Calculated properties

Q: What does DD-PBE0 on HSE06 geometries give for a Ti substitutional on Si in beta-Si3N4 (charge -1, spin 1/2, about Cs symmetry, nucleus: N with 2 Si at 1.67 to 1.68 Å and 1 Ti at 1.93 Å, 1.93 Å from the atom with the most spin, mean of 2 alike)?
A: The isotropic ¹⁴N hfcc is -4.06 MHz, the b(¹⁴N) in A∥ = a + 2b is -0.66 MHz, the ¹⁴N NQCC is 1.30 MHz and the Voronoi spin population of the atom is 0.015 electrons.